First-principles data

- InAl3P3Sb (Pmm2), +2% uniaxial strain along [001], other dimensions held: rSCAN m$_{e}$* 0.31 m_0
- AsK$_{3}$P$_{2}$ (No. 15): LDA m$_{e}$* 2.02 m_0
- ZnScAlTe$_{4}$ (zinc scandium aluminum telluride) (No. 82): GAM m$_{e}$* 0.65 m_0
- Pb$_{3}$ZrHf$_{2}$O$_{9}$ (lead zirconium hafnium oxide) (No. 8): r2SCAN (remark: doubtful) m$_{e}$* 0.36 m_0
- Li4OBr2 (I4/mmm), +2% biaxial strain in the (110) plane, other dimensions held: HSE06 m$_{e}$* 0.42 m_0
- ordered In$_{0.6}$Sc$_{0.4}$N (No. 12), +2% [001] uniaxial strain: LDA m$_{e}$* 0.17 m_0
- ordered LiO$_{4}$I$_{0.5}$Br$_{0.5}$ (No. 119): M11-L m$_{e}$* 0.76 m_0
- BiCdPSr$_{2}$ (No. 11): r2SCAN m$_{e}$* 0.08 m_0
- C$_{5}$H$_{4}$I$_{2}$OS$_{2}$ (No. 15): r2SCAN+D3(BJ) m$_{e}$* 1.02 m_0
- BGa$_{2}$N$_{3}$ (No. 44), under 7.5 GPa: PBEsol (remark: doubtful) m$_{e}$* 0.31 m_0
- Mg$_{3}$WN$_{4}$ (magnesium tungsten nitride) (No. 12), biaxially strained by +1% in the (001) plane, cell otherwise fixed: mBJ m$_{e}$* 1.60 m_0
- Mg2Cd2ZnSe5 (P1), on the lattice of Mg2Cd2ZnS5: r2SCAN m$_{e}$* 0.18 m_0